crystal  space group  method  crystal density [g cm⁻³]  formation energy ΔEcp relative to the most competing phases [meV atom⁻¹]
SiN2  I-4m2  DFT (r2SCAN)  3.26  811